First-principles data

Calculations on the reaction MoOCl4(g) + 2 HCHO(g) → Mo(s) + CO2(g) + CO(g) + 4 HCl(g) with rev-vdW-DF2 (remark: this method missed its lab check, putting depositions too far uphill) yield an electronic contribution to the reaction energy of 0.86 eV, a reaction free energy ΔG(T = 200 °C, p_i = 1 bar for each gas) of -1.24 eV, a reaction free energy ΔG(T = 300 °C, p_i = 1 bar for each gas) of -1.62 eV and a reaction free energy ΔG(T = 400 °C, p_i = 1 bar for each gas) of -2.01 eV.
With rev-vdW-DF2, we obtain for the reaction TiCl4(g) + 2 SiCl4(g) + 6 H2(g) → TiSi2(s) + 12 HCl(g) (remark: this method missed its lab check, putting depositions too far uphill) an electronic contribution to the reaction energy of 9.03 eV, a reaction free energy ΔG(T = 200 °C, p_i = 1 bar for each gas) of 6.76 eV, a reaction free energy ΔG(T = 300 °C, p_i = 1 bar for each gas) of 6.29 eV and a reaction free energy ΔG(T = 400 °C, p_i = 1 bar for each gas) of 5.81 eV.
With optB88-vdW//rev-vdW-DF2, we obtain for the reaction Ru(tmm)(CO)3(g) + 11 O3(g) → Ru(s) + 4 CO2(g) + 3 CO(g) + 11 O2(g) + 3 H2O(g) (tmm: trimethylenemethane) (remark: this method missed its lab check, putting depositions too far uphill) an electronic contribution to the reaction energy of -35.79 eV, a reaction free energy ΔG(T = 200 °C, p_i = 1 bar for each gas) of -41.95 eV, a reaction free energy ΔG(T = 300 °C, p_i = 1 bar for each gas) of -43.25 eV and a reaction free energy ΔG(T = 400 °C, p_i = 1 bar for each gas) of -44.51 eV.
With RPBE//rev-vdW-DF2, we obtain for the reaction Ru(EtCp)2(g) + 1/3 Si3H8(g) → RuSi(s) + 2 cyclo[C(CHCH3)CHCHCHCH](g) + 7/3 H2(g) (remark: this method missed its lab check, putting depositions too far uphill) an electronic contribution to the reaction energy of 0.79 eV, a reaction free energy ΔG(T = 200 °C, p_i = 1 bar for each gas) of -1.63 eV, a reaction free energy ΔG(T = 300 °C, p_i = 1 bar for each gas) of -2.06 eV and a reaction free energy ΔG(T = 400 °C, p_i = 1 bar for each gas) of -2.49 eV.
With optB88-vdW//rev-vdW-DF2, we obtain for the reaction Co(CO)3(NO)(g) + 3 SiH3Cl(g) → CoSi2(s) + SiHCl3(g) + 3 CO(g) + 4 H2(g) + NO(g) (remark: this method missed its lab check, putting depositions too far uphill) an electronic contribution to the reaction energy of 2.15 eV, a reaction free energy ΔG(T = 200 °C, p_i = 1 bar for each gas) of -0.95 eV, a reaction free energy ΔG(T = 300 °C, p_i = 1 bar for each gas) of -1.53 eV and a reaction free energy ΔG(T = 400 °C, p_i = 1 bar for each gas) of -2.11 eV.
Calculations on the reaction TiCl4(g) + 3/2 [AlCl3]2(g) + 13/2 H2(g) → Al3Ti(s) + 13 HCl(g) with rev-vdW-DF2 (remark: this method missed its lab check, putting depositions too far uphill) yield an electronic contribution to the reaction energy of 14.09 eV, a reaction free energy ΔG(T = 200 °C, p_i = 1 bar for each gas) of 11.27 eV, a reaction free energy ΔG(T = 300 °C, p_i = 1 bar for each gas) of 10.68 eV and a reaction free energy ΔG(T = 400 °C, p_i = 1 bar for each gas) of 10.10 eV.
With r²SCAN+rVV10//rev-vdW-DF2, we obtain for the reaction Rh(acac)(CO)2(g) + 21/2 O3(g) → Rh(s) + 4 CO2(g) + 3 CO(g) + 21/2 O2(g) + 7/2 H2O(g) (acac: acetylacetonate) (remark: this method missed its lab check, putting depositions too far uphill) an electronic contribution to the reaction energy of -37.50 eV, a reaction free energy ΔG(T = 200 °C, p_i = 1 bar for each gas) of -44.10 eV, a reaction free energy ΔG(T = 300 °C, p_i = 1 bar for each gas) of -45.46 eV and a reaction free energy ΔG(T = 400 °C, p_i = 1 bar for each gas) of -46.79 eV.
With optB88-vdW//rev-vdW-DF2, we obtain for the reaction NiCp(NO)(g) + 5 SiH2Cl2(g) → NiSi2(s) + CpH(g) + 3 SiCl2(g) + 4 HCl(g) + NH3(g) + H2O(g) (remark: this method missed its lab check, putting depositions too far uphill) an electronic contribution to the reaction energy of 3.20 eV, a reaction free energy ΔG(T = 200 °C, p_i = 1 bar for each gas) of 0.70 eV, a reaction free energy ΔG(T = 300 °C, p_i = 1 bar for each gas) of 0.14 eV and a reaction free energy ΔG(T = 400 °C, p_i = 1 bar for each gas) of -0.42 eV.
With r²SCAN+rVV10//rev-vdW-DF2, we obtain for the reaction 2 RuCl4(g) + 17 SiH2Cl2(g) → Ru2Si3(s) + 14 SiHCl3(g) + 10 H2(g) (remark: this method missed its lab check, putting depositions too far uphill) an electronic contribution to the reaction energy of -14.63 eV, a reaction free energy ΔG(T = 200 °C, p_i = 1 bar for each gas) of -16.39 eV, a reaction free energy ΔG(T = 300 °C, p_i = 1 bar for each gas) of -16.68 eV and a reaction free energy ΔG(T = 400 °C, p_i = 1 bar for each gas) of -17.00 eV.
Calculations on the reaction IrCp(CO)2(g) + 25/4 O2(g) → Ir(s) + 5 CO2(g) + 2 CO(g) + 5/2 H2O(g) with optB88-vdW//rev-vdW-DF2 (remark: this method missed its lab check, putting depositions too far uphill) yield an electronic contribution to the reaction energy of -25.31 eV, a reaction free energy ΔG(T = 200 °C, p_i = 1 bar for each gas) of -26.57 eV, a reaction free energy ΔG(T = 300 °C, p_i = 1 bar for each gas) of -26.85 eV and a reaction free energy ΔG(T = 400 °C, p_i = 1 bar for each gas) of -27.14 eV.
With rev-vdW-DF2, we obtain for the reaction Cu(dmap)2(g) + H2(g) → Cu(s) + 2 Hdmap(g) (Hdmap: 1-dimethylamino-2-propanol, dmap: 1-dimethylamino-2-propoxide) (remark: this method missed its lab check, putting depositions too far uphill) an electronic contribution to the reaction energy of -1.51 eV, a reaction free energy ΔG(T = 200 °C, p_i = 1 bar for each gas) of -1.64 eV, a reaction free energy ΔG(T = 300 °C, p_i = 1 bar for each gas) of -1.71 eV and a reaction free energy ΔG(T = 400 °C, p_i = 1 bar for each gas) of -1.77 eV.
Calculations on the reaction Ir(acac)3(g) + AlI3(g) + 21/2 H2(g) → IrAl(s) + 15/2 C2H4(g) + 3/2 I2(g) + 6 H2O(g) (acac: acetylacetonate) with optB88-vdW//rev-vdW-DF2 (remark: this method missed its lab check, putting depositions too far uphill) yield an electronic contribution to the reaction energy of 1.67 eV, a reaction free energy ΔG(T = 200 °C, p_i = 1 bar for each gas) of -0.38 eV, a reaction free energy ΔG(T = 300 °C, p_i = 1 bar for each gas) of -1.05 eV and a reaction free energy ΔG(T = 400 °C, p_i = 1 bar for each gas) of -1.68 eV.
Calculations on the reaction 2 TiAl(s) + H2(g) → TiAl2(s) + TiH2(s) with optB88-vdW//rev-vdW-DF2 (remark: not checked against measurements) yield an electronic contribution to the reaction energy of -1.23 eV, a reaction free energy ΔG(T = 200 °C, p_i = 1 bar for each gas) of -0.45 eV, a reaction free energy ΔG(T = 300 °C, p_i = 1 bar for each gas) of -0.31 eV and a reaction free energy ΔG(T = 400 °C, p_i = 1 bar for each gas) of -0.16 eV.
With optB88-vdW//rev-vdW-DF2, we obtain for the reaction NbCl₅(g) + 13/4 SiH₂Cl₂(g) → NbSi₂(s) + 5/4 SiCl₄(g) + 13/2 HCl(g) (remark: this method missed its lab check, putting depositions too far uphill) an electronic contribution to the reaction energy of 3.53 eV, a reaction free energy ΔG(T = 200 °C, p_i = 1 bar for each gas) of 1.60 eV, a reaction free energy ΔG(T = 300 °C, p_i = 1 bar for each gas) of 1.22 eV and a reaction free energy ΔG(T = 400 °C, p_i = 1 bar for each gas) of 0.84 eV.
With r²SCAN+rVV10//rev-vdW-DF2, we obtain for the reaction 3 MoF6(g) + 7 SiH3CH3(g) → Mo3Si(s) + 6 SiF3CH3(g) + 10 H2(g) + CH4(g) (remark: this method missed its lab check, putting depositions too far uphill) an electronic contribution to the reaction energy of -23.44 eV, a reaction free energy ΔG(T = 200 °C, p_i = 1 bar for each gas) of -27.13 eV, a reaction free energy ΔG(T = 300 °C, p_i = 1 bar for each gas) of -27.85 eV and a reaction free energy ΔG(T = 400 °C, p_i = 1 bar for each gas) of -28.58 eV.
Calculations on the formation of Ir₄Si₅(s) + 9 SiCl₂(g) + 12 CO(g) + 21 H₂(g) from 4 IrCl(CO)₃(g) + 14 SiH₃Cl(g) with RPBE//rev-vdW-DF2 (remark: this method missed its lab check, putting depositions too far uphill) yield an electronic contribution to the reaction energy of 11.10 eV, a reaction free energy ΔG(T = 200 °C, p_i = 1 bar for each gas) of -4.83 eV, a reaction free energy ΔG(T = 300 °C, p_i = 1 bar for each gas) of -7.78 eV and a reaction free energy ΔG(T = 400 °C, p_i = 1 bar for each gas) of -10.75 eV.
With optB88-vdW//rev-vdW-DF2, we obtain for the reaction 3/2 [Al(N(CH3)2)3]2(g) + Ni(CH2CHCH2)2(g) + 5/2 H2(g) → NiAl(s) + 2 Al(CH2CHCH2)(N(CH3)2)2(g) + 5 HN(CH3)2(g) (remark: this method missed its lab check, putting depositions too far uphill) an electronic contribution to the reaction energy of 2.66 eV, a reaction free energy ΔG(T = 200 °C, p_i = 1 bar for each gas) of 0.46 eV, a reaction free energy ΔG(T = 300 °C, p_i = 1 bar for each gas) of -0.06 eV and a reaction free energy ΔG(T = 400 °C, p_i = 1 bar for each gas) of -0.58 eV.
Calculations on the reaction Ru(dmbd)(CO)3(g) → Ru(s) + 5 C(s) + 3/2 CO2(g) + 5/2 CH4(g) (dmbd: 2,3-dimethylbutadiene) with rev-vdW-DF2 (remark: this method missed its lab check, putting depositions too far uphill) yield an electronic contribution to the reaction energy of -3.30 eV, a reaction free energy ΔG(T = 200 °C, p_i = 1 bar for each gas) of -4.96 eV, a reaction free energy ΔG(T = 300 °C, p_i = 1 bar for each gas) of -5.27 eV and a reaction free energy ΔG(T = 400 °C, p_i = 1 bar for each gas) of -5.58 eV.
Calculations on the reaction 4/3 RuAl(s) + RuCl4(g) → 7/3 Ru(s) + 2/3 [AlCl3]2(g) with r²SCAN+rVV10//rev-vdW-DF2 (remark: this method missed its lab check, putting depositions too far uphill) yield an electronic contribution to the reaction energy of -5.11 eV, a reaction free energy ΔG(T = 200 °C, p_i = 1 bar for each gas) of -4.77 eV, a reaction free energy ΔG(T = 300 °C, p_i = 1 bar for each gas) of -4.71 eV and a reaction free energy ΔG(T = 400 °C, p_i = 1 bar for each gas) of -4.64 eV.
Calculations on the reaction PtSi(s) + Pt(CH3)2(cod)(g) → Pt2Si(s) + 11/2 C(s) + 9/2 CH4(g) (cod: 1,5-cyclooctadiene) with RPBE//rev-vdW-DF2 (remark: this method missed its lab check, putting depositions too far uphill) yield an electronic contribution to the reaction energy of -5.04 eV, a reaction free energy ΔG(T = 200 °C, p_i = 1 bar for each gas) of -7.47 eV, a reaction free energy ΔG(T = 300 °C, p_i = 1 bar for each gas) of -7.92 eV and a reaction free energy ΔG(T = 400 °C, p_i = 1 bar for each gas) of -8.36 eV.
Calculations on the reaction CoCl2(g) + CH3OH(g) → Co(s) + HCHO(g) + 2 HCl(g) with RPBE//rev-vdW-DF2 (remark: this method missed its lab check, putting depositions too far uphill) yield an electronic contribution to the reaction energy of 0.15 eV, a reaction free energy ΔG(T = 200 °C, p_i = 1 bar for each gas) of -0.54 eV, a reaction free energy ΔG(T = 300 °C, p_i = 1 bar for each gas) of -0.63 eV and a reaction free energy ΔG(T = 400 °C, p_i = 1 bar for each gas) of -0.72 eV.
Calculations on the reaction 2 IrSi(s) + IrCp(CO)2(g) → Ir3Si(s) + SiO2(s) + 23/4 C(s) + 5/4 CH4(g) with r²SCAN+rVV10//rev-vdW-DF2 (remark: this method missed its lab check, putting depositions too far uphill) yield an electronic contribution to the reaction energy of -7.84 eV, a reaction free energy ΔG(T = 200 °C, p_i = 1 bar for each gas) of -7.29 eV, a reaction free energy ΔG(T = 300 °C, p_i = 1 bar for each gas) of -7.19 eV and a reaction free energy ΔG(T = 400 °C, p_i = 1 bar for each gas) of -7.07 eV.
With RPBE//rev-vdW-DF2, we obtain for the reaction 3 RuSi(s) + RuH2(PF3)4(g) → 4 RuP(s) + 3 SiF4(g) + H2(g) (remark: this method missed its lab check, putting depositions too far uphill) an electronic contribution to the reaction energy of -8.19 eV, a reaction free energy ΔG(T = 200 °C, p_i = 1 bar for each gas) of -10.25 eV, a reaction free energy ΔG(T = 300 °C, p_i = 1 bar for each gas) of -10.65 eV and a reaction free energy ΔG(T = 400 °C, p_i = 1 bar for each gas) of -11.03 eV.
Calculations on the reaction 60/13 Al3Ta(s) + [Al(N(CH3)2)3]2(g) → 32/13 Al4C3(s) + 6 AlN(s) + 60/13 TaC(s) + 18 H2(g) with r²SCAN+rVV10//rev-vdW-DF2 (remark: this method missed its lab check, putting depositions too far uphill) yield an electronic contribution to the reaction energy of -13.32 eV, a reaction free energy ΔG(T = 200 °C, p_i = 1 bar for each gas) of -26.38 eV, a reaction free energy ΔG(T = 300 °C, p_i = 1 bar for each gas) of -28.23 eV and a reaction free energy ΔG(T = 400 °C, p_i = 1 bar for each gas) of -30.14 eV.